[DFT (r2SCAN)] Ru2Si in Fm-3m, at 4 GPa: cell volume per atom = 14 Å³/atom
[DFT (r2SCAN)] chalcopyrite ZnSnAs2 in I-42d: calculated lowest direct bandgap = 0.331 eV; vs experiment: band gap = 0.73 eV (chalcopyrite, 300 K)
[PET-MAD-S 1.6+D3(BJ) (machine-learned potential)] In3GaAl2Sb6 in #156: E_f = -0.2 eV/atom
[DFT (PBEsol)] SnN2 in Pa-3 (remark: without LO-TO splitting): maximum zone-center phonon frequency (no LO-TO splitting) = 899 cm⁻¹